Computed values

optB88-vdW//rev-vdW-DF2 run on dmap adsorbed on Al-terminated θ-CuAl2(001) precovered with 10.9 O per nm², 1.83 nm² cell, dmap: 1-dimethylamino-2-propoxide (remark: the same calculation in rev-vdW-DF2 missed its lab check on clean surfaces; the surface itself rearranges; the layer has a lower arrangement that the search missed) finished: energy of formation from CH4(g), H2O(g), NH3(g) and H2(g) = 1.12 eV
rev-vdW-DF2 run on ring species CH(SiI2)CHCHCHCH adsorbed on HfSi(210) with Si as the outermost layer (b axis shortest, a axis longest) (remark: this method missed its lab check) finished: energy of formation from HI(g), SiH4(g), CH4(g) and H2(g) = 1.55 eV
HISS run on extra carbon atom in an interstitial position near the Al2O3/SiC(0001) boundary (4H polytype), 0.5 Å into the amorphous Al2O3 from interface 2, the C face, (000-1), of 4H-SiC against Al2O3, bonded to 1 C + 3 Si at charge +2, bonded to 2 Al + 1 C + 1 Si at charge -4, Fermi level at the VBM of 4H-SiC, against graphite (remark: one site in one model; includes a wider rearrangement of the stack; involves a charge that breaks a bond of the interface's own; not converged with the cell's size; not checked against measurements) finished: formation energy for a defect charge of -1 = 4.19 eV, formation energy for a defect charge of -2 = 5.58 eV, formation energy for a defect charge of -3 = 8.77 eV
DFT-r2SCAN run on missing O atom near the interface of a Si2N2O film on Si(001), 4.0 Å into the amorphous Si2N2O from interface 1, at a site bonded to 2 Si, Fermi level at the VBM of Si, against O2 molecules (remark: one site in one model; not checked against measurements) finished: formation energy for a defect charge of +2 = 7.20 eV, formation energy for a defect charge of +1 = 7.13 eV, formation energy for a defect charge of 0 = 5.69 eV